Calculated properties

At the PBE level, KO (potassium peroxide) in P-62m shows a computed energy gap of 2.11 eV.